| Crystal | Case | Theory | Remark | Core-level O 1s binding-energy shift (relative to its element's mean in the defect-free film) [eV] |
|---|---|---|---|---|
| amorphous InGaZnO4 (cooled at 270 K/ps) | O atom (neighbours Ga at 1.86 Å (which has 5 O), Ga at 1.86 Å (3 O), Ga at 2.16 Å (5 O); 3.13 Å from the defect) at an O vacancy (charge 0; the missing O was bonded to 1 In and 2 Ga; nearest metals Ga at 1.4 Å, Ga at 1.5 Å, In at 2.3 Å, In at 3.3 Å and In at 3.7 Å) | HSE06 ΔSCF on r²SCAN geometries | not checked against measurements; a learned potential made the glass; includes a lasting rearrangement of the glass | 0.18 |